Calculated properties

## CoUP₂(100) slab (space group P4/nmm), 5.5 Å thick
PBEsol+SOC results
work function: 3.8 eV

## Sc6Ru5Ge (space group Immm), neutral Ge-on-Ru antisite (site 3 of 3), 24-atom cell
DFT-r2SCAN results
density of states within about 0.4 eV of the Fermi level: 0.390 states/eV per atom

## Zn₂MgS₂Te(100) slab (space group Imm2), 6.0 Å thick
DFT-HSE06 results
ionization potential: 5.7 eV

## IrCs₂F₆ (space group Fm-3m), neutral Fᵢ, relative to the pure elements, supercell of 36 atoms
DFT-PBEsol results
formation energy: -0.1 eV